Zn4In2AsPN8 (space group No. 6) by r2SCAN (remark: doubtful: it includes the strain energy of another functional's geometry) => alloy formation enthalpy from the Pmn21 parent compounds Zn2InPN4 and Zn2InAsN4 4.251 meV/atom